Simulation summary

crystal & space group & method & remark & highest Γ-point phonon frequency [cm^-1] \\
\hline
cubic CuHf & No. 221 & r²SCAN & without LO-TO splitting & 153 \\
trigonal Cu$_{2}$Ga$_{2}$Sn & No. 164 & HSE12 & without LO-TO splitting & 165 \\
Ba2ScTaO6 & P4/mmm & SevenNet-0 (machine-learned potential) & without LO-TO splitting & 709 \\
orthorhombic CuAsTe$_{3}$ & No. 36 & GGA-PBEsol & without LO-TO splitting & 194 \\